Simulation summary

- Pd8AgBi2 (C2/m): r2SCAN meta-GGA Pd–Bi nearest-neighbor distance 2.70 Å, smallest palladium–palladium separation d_min 2.74 Å, Pd–Ag nearest-neighbor distance 2.78 Å
- HfNb2Ga4 (I4/mmm): r2SCAN meta-GGA ε2 at 3 eV excluding the intraband (Drude) term 17, ε2 at 5 eV excluding the intraband (Drude) term 12
- CuZn2MnSe4 (I-42m): r2SCAN meta-GGA K0 63 GPa
- MgNi6P4 (P-6m2): r2SCAN meta-GGA plasma frequency 3.38 eV, rms Fermi velocity ⟨v_F²⟩^(1/2) 3.26 ×10⁵ m/s, resistivity–mean free path product (ρλ) 15.1 ×10⁻¹⁶ Ω m², minimum plasma frequency 2.97 eV, largest principal plasma frequency 4.07 eV, resistivity–mean free path product along the best axis 11.4 ×10⁻¹⁶ Ω m²
- Ti2AuB2 (Cmmm): r2SCAN meta-GGA product of resistivity and electron mean free path along the least favourable axis 16.7 ×10⁻¹⁶ Ω m²
- La4CoAl (P21/m): r2SCAN meta-GGA La 5d contribution to N(EF) in states per eV per La atom 0.90, La 4f contribution to N(EF) in states per eV per La atom 0.098, Co 3d contribution to N(EF) in states per eV per Co atom 0.56, Al 3p contribution to N(EF) in states per eV per Al atom 0.62
- CaAg5Zn7 (Imm2): r2SCAN meta-GGA smallest zinc–zinc separation d_min 2.56 Å, Ag–Zn nearest-neighbor distance 2.62 Å, smallest silver–silver separation d_min 2.74 Å, Ca–Zn nearest-neighbor distance 3.15 Å
- La3Rh2PtSn3 (P-62m): r2SCAN meta-GGA mean atomic volume 23.3 Å3/atom
- TlAcI (R-3m): r²SCAN+rVV10 average atomic basin volume of thallium from Bader analysis 34.7 Å³, average atomic basin volume of actinium from Bader analysis 28.9 Å³, average atomic basin volume of iodine from Bader analysis 53.8 Å³
- PbO (Pnma): r²SCAN+rVV10 avg. Bader charge (Pb) 1.23 e, avg. Bader charge (O) -1.23 e
- VS2 (R3m): r²SCAN + SOC V orbital moment for magnetization along the c axis -0.008 μB, orbital moment per V atom (M ∥ a) -0.004 μB
- Y2ScP3 (P-3m1): r2SCAN meta-GGA ε2 at 0.5 eV excluding the intraband (Drude) term 0.96, ε2 at 0.75 eV excluding the intraband (Drude) term 0.37, ε2 at 1 eV excluding the intraband (Drude) term 6.4, ε2 at 1.25 eV excluding the intraband (Drude) term 12, ε2 at 1.5 eV excluding the intraband (Drude) term 14, ε2 at 2 eV excluding the intraband (Drude) term 11
- CrIrI6 (C2): r²SCAN+U+rVV10 mean atomic volume 33.6 Å3/atom
- Sr2Au4AlSn3 (P-4m2): r2SCAN meta-GGA plasma frequency 5.28 eV, rms Fermi velocity ⟨v_F²⟩^(1/2) 8.27 ×10⁵ m/s, resistivity–mean free path product (ρλ) 15.2 ×10⁻¹⁶ Ω m², minimum plasma frequency 4.98 eV, largest principal plasma frequency 5.42 eV, resistivity–mean free path product along the best axis 14.0 ×10⁻¹⁶ Ω m²
- Sc3GeN (Cmcm): r2SCAN meta-GGA R(450 nm) 42 %, R(550 nm) 38 %, R(633 nm) 41 %, R(650 nm) 40 %
- Mn2Pt5Cu (I4/mmm): r2SCAN meta-GGA elastic constant C11 360 GPa, elastic constant C12 115 GPa, elastic constant C13 173 GPa, elastic constant C33 294 GPa, elastic constant C44 119 GPa, elastic constant C66 69.5 GPa